According to DFT (r2SCAN), a neutral tellurium vacancy (V_Te) (next to 3 Hg and 1 Zn) in monoclinic ZnHgSeTe (Pm) (24-atom supercell, referenced to the pure elements) has an E_form of 1.38 eV.
At the DFT (r2SCAN) level, the neutral oxygen interstitial (O_i) in CsCl-type ZrZn (cell size N_atoms = 32) shows a D(E) averaged from about 0.4 eV below to about 0.4 eV above E_F of 0.428 states/eV per atom.
According to DFT-PBEsol, orthorhombic Cd3Mg2STe4 (Imm2) has a v_t (polycrystal) of 1.669 km/s and a Debye temperature (elastic) of 176.9 K.
At the DFT (LDA) level, a bismuth substitutional on silicon (Bi_Si) (site 4 of 4) in monoclinic Pd3CoSi4 (Pm) (substitution level 1/16) (remark: doubtful: it includes the strain energy of another functional's geometry) shows a ΔE_sub of 2.47 eV.
At the DFT-PBEsol level, MgCdHg3Te5 (Imm2) (remark: without LO-TO splitting) shows an ω_max(Γ) of 260 1/cm.
At the DFT-PBEsol level, orthorhombic AuMgBaGe2 (F222) (remark: doubtful: it relaxed to a cell whose proportions differ from the given one's by over 8%) shows a cell volume per atom of 22.7 Å³/atom.
At the DFT (r2SCAN) level, a palladium substitutional on ruthenium (Pd_Ru) in tetragonal Al5Rh4Ru (P4/mmm) (substitution level 1/4) shows a ΔE_sub of -0.39 eV.
At the r²SCAN+SOC level, rhombohedral WTa3(0001) (R-3m) (5.6 Å thin film) shows a D(E) averaged from about 0.2 eV below to about 0.2 eV above E_F of 1.016 states/eV per atom.
According to r²SCAN+SOC, cubic IrKCs2F6 (Fm-3m) has a cell volume per atom of 18.9 Å³/atom.
At the PET-OMat-S (machine-learned potential) level, tetragonal FeMn4Ta5 (P4/mmm) shows an enthalpy of formation of -0.27 eV atom⁻¹.
At the PBEsol+D3 level, a 2D slab of monoclinic copper(II) tetracyanoborate (C2/m) (thickness 1 layer) shows a net spin moment of 0.05 μ_B/atom.
At the PBEsol+SOC level, monoclinic MnS6F2 (C2/m) (remark: not the ground state; doubtful) shows a harmonic average of the effective mass of holes over crystal directions of 2.761 mₑ.